DFT results

Compound, Symmetry, Functional, Remark, Result
AgNiCrF6, F-43m, PBE, -, highest magnetic moment on any atom 2.43 μB; saturation magnetization 0.48 T; energy of the lowest non-ferromagnetic order relative to the ferromagnetic state 21 meV per magnetic atom
PbU2O4Cl4, P2/m, r²SCAN+rVV10, -, highest magnetic moment on any atom 0.87 μB; saturation magnetization 0.00 T; energy of the lowest non-ferromagnetic order relative to the ferromagnetic state -13 meV per magnetic atom
Ni5V2O10F2, P-1, r²SCAN+rVV10, -, highest magnetic moment on any atom 1.60 μB; saturation magnetization 0.00 T; energy of the lowest non-ferromagnetic order relative to the ferromagnetic state -35.3 meV per magnetic atom
EuNi4Au, F-43m, r2SCAN, -, highest magnetic moment on any atom 6.55 μB; saturation magnetization 0.62 T; modulus of the electron spin polarization P(E_F) 87 %
Co2FeSb3O12, P21/c, r²SCAN+U, -, highest magnetic moment on any atom 4.03 μB; saturation magnetization 0.00 T; energy of the lowest non-ferromagnetic order relative to the ferromagnetic state -89 meV per magnetic atom
CoThI6, P-31c, r²SCAN+U, the magnetic order is undecided, highest magnetic moment on any atom 2.66 μB; saturation magnetization 0.00 T; energy of the lowest non-ferromagnetic order relative to the ferromagnetic state 0.0 meV per magnetic atom
MnCrS2, R-3m, r2SCAN, -, highest magnetic moment on any atom 4.29 μB; saturation magnetization 0.00 T; modulus of the electron spin polarization P(E_F) 0.0 %; energy of the lowest non-ferromagnetic order relative to the ferromagnetic state -45 meV per magnetic atom
Cu2ZrF10, P-6m2, r2SCAN, -, highest magnetic moment on any atom 1.16 μB; saturation magnetization 0.00 T; energy of the lowest non-ferromagnetic order relative to the ferromagnetic state -150 meV per magnetic atom
UOsB4, Cmmm, r2SCAN, -, highest magnetic moment on any atom 1.52 μB; saturation magnetization 0.00 T; modulus of the electron spin polarization P(E_F) 0.0 %; energy of the lowest non-ferromagnetic order relative to the ferromagnetic state -8 meV per magnetic atom
LiMnPdAs, Cmme, r2SCAN, -, highest magnetic moment on any atom 3.88 μB; saturation magnetization 0.00 T; modulus of the electron spin polarization P(E_F) 0.0 %; energy of the lowest non-ferromagnetic order relative to the ferromagnetic state -237 meV per magnetic atom
Fe7ZnC, I-4m2, r2SCAN, -, highest magnetic moment on any atom 3.06 μB; saturation magnetization 2.03 T; modulus of the electron spin polarization P(E_F) 31 %; energy of the lowest non-ferromagnetic order relative to the ferromagnetic state 155 meV per magnetic atom
Ti6O11, Imm2, r²SCAN+U, -, highest magnetic moment on any atom 0.60 μB; saturation magnetization 0.00 T; energy of the lowest non-ferromagnetic order relative to the ferromagnetic state -32 meV per magnetic atom
Sr4Mn3O9, I4mm, r²SCAN+U, -, highest magnetic moment on any atom 3.12 μB; saturation magnetization 0.00 T; energy of the lowest non-ferromagnetic order relative to the ferromagnetic state -40 meV per magnetic atom
Co2InSe4, P-42m, r2SCAN, -, highest magnetic moment on any atom 2.25 μB; saturation magnetization 0.00 T; modulus of the electron spin polarization P(E_F) 0.0 %; energy of the lowest non-ferromagnetic order relative to the ferromagnetic state -174 meV per magnetic atom
VFe2As, I4/mmm, PBE, -, highest magnetic moment on any atom 1.19 μB; saturation magnetization 0.00 T; modulus of the electron spin polarization P(E_F) 0.0 %; energy of the lowest non-ferromagnetic order relative to the ferromagnetic state -13.8 meV per magnetic atom
Mn2(SO3)(OH)2, Pnma, r²SCAN+U, -, highest magnetic moment on any atom 4.24 μB; saturation magnetization 0.00 T; energy of the lowest non-ferromagnetic order relative to the ferromagnetic state -15 meV per magnetic atom